{"formula": "(100)-oriented tetragonal GaAlSb2 surface", "sg": "P-4m2", "case": "10.9 Å thick", "xc": "PBE+D3", "electron affinity (EA) [eV]": 4.15}
{"formula": "BP", "sg": "P63/mmc", "case": "sheet, 3 layers", "xc": "HSE06", "electron affinity (EA) [eV]": 4.92}
{"formula": "(11-20)-oriented w-boron nitride surface", "case": "11.5 Å thick", "xc": "PBE", "electron affinity (EA) [eV]": 2.71, "experimental value": "BN (cubic, F-43m): electron affinity = -0.3 eV"}
{"formula": "(010)-oriented orthorhombic InGaAlAs3 surface", "sg": "Imm2", "case": "8.2 Å thick", "xc": "PBEsol", "electron affinity (EA) [eV]": 4.10}
{"formula": "tetragonal silicon diselenide (SiSe2)", "sg": "I-42d", "case": "(110) slab, 12.1 Å thick", "xc": "AM05", "electron affinity (EA) [eV]": 4.16}
{"formula": "(010)-oriented wolframite indium tantalate surface", "case": "5.8 Å thick", "xc": "HSE06@PBE", "electron affinity (EA) [eV]": 3.82}
{"formula": "(11-20)-oriented alpha-sodium aluminate surface", "case": "5.7 Å thick", "xc": "r²SCAN", "electron affinity (EA) [eV]": 1.47}
{"formula": "(100)-oriented orthorhombic GeSiO4 surface", "sg": "Cmmm", "case": "9.1 Å thick", "xc": "WC", "electron affinity (EA) [eV]": 5.30}